Calculated properties

compound  case  theory  remark  ΔEa vs Pd self-diffusion, vacancy hop (barrier difference − binding) [eV]
In on Pd's site in amorphous Pd80Si20  mean over sites  PBEsol on r²SCAN geometries  the same calculation in r2SCAN missed its lab check; a learned potential made the glass; some hops end in hardly any well; only 2 sites gave a value; sites were chosen for an easy hop of the host's atom  -0.24